Computed values

Ga$_4$GeSb$_2$Te in No. 121 by r²SCAN+rVV10 -> Ga–Ge nearest-neighbor distance 2.44 Å, Ga–Sb nearest-neighbor distance 2.63 Å, Ga–Te nearest-neighbor distance 2.74 Å